{"formula": "SrCaLaBiO6", "sg": "Pc", "xc": "r2SCANh, of the electrons alone, at long wavelengths", "refractive index anisotropy (Δn)": 0.033, "RI": 1.987}